NiPt3GeSi3 (Pm) by optB88-vdW => average DOS within approximately ±0.2 eV of the Fermi level 0.295 states/eV per atom
fcc Ru by vdW-DF2 => average DOS within approximately ±0.2 eV of the Fermi level 1.282 states/eV per atom, average Fermi velocity 6.150 10⁵ m/s, polycrystalline shear modulus in the Voigt-Reuss-Hill approximation 148.1 GPa, Hill Young's modulus EH 369.7 GPa, stiffness matrix element C11 377.9 GPa, stiffness matrix element C12 178.1 GPa [observed: Ru (P63/mmc): shear modulus = 176 GPa, Young's modulus = 412 GPa]